DFT results

According to transition-state theory on r2SCAN+rVV10, the reaction CoCp2 → C10H9Co* + H* (by C-H scission; CoCp2 = bis(cyclopentadienyl)cobalt) at a full inhibitor layer of acetylacetone (enol) (bound by Hacac → C5H7O2* + ½ H2; 2.7 per nm²), less one molecule per cell, on clean cobalt (0001) surface (1.47 nm² cell, gas at 10 Pa) (remark: not checked against measurements; its electronic state is in doubt; with estimated vibrations) has an Arrhenius activation energy of the surface reaction starting from the adsorbed state at 250 °C of 0.56 eV, a log10 of the prefactor of the reaction from the adsorbed state in s⁻¹ at 250 °C of 13.1, a log10 of the forward rate constant from the adsorbed state (s⁻¹) at 250 °C of 7.7, a log10 of the backward rate constant (s⁻¹) at 250 °C of 3.9 and a base-10 logarithm of the reactive sticking coefficient, 250 °C of -0.7.